| Formula | Space group | Method | Remark | E_form [eV/atom] |
|---|---|---|---|---|
| SrHN | I4mm, no. 107 | rev-vdW-DF2 | doubtful: it includes the strain energy of another functional's geometry | -0.77 |